With transition-state theory on ωB97M(2)//ωB97M-V, we obtain for the gas-phase reaction AsH2(NEtMe) → AsH3 + MeN=CHMe (remark: not checked against measurements) a log10 k∞ (s⁻¹) at 200 °C of -16.7, a log10 k∞ (s⁻¹) at 300 °C of -11.4 and a log10 k∞ (s⁻¹) at 400 °C of -7.7.
Calculations on the gas-phase dissociative electron attachment e⁻ + GeCl3(NHMe) → GeCl2(NHMe) + Cl⁻ with B2GP-PLYP-D3(BJ)//ωB97X-D3(BJ) (remark: not checked against measurements) yield a thermochemical reaction threshold ΔE(0 K) of 0.30 eV.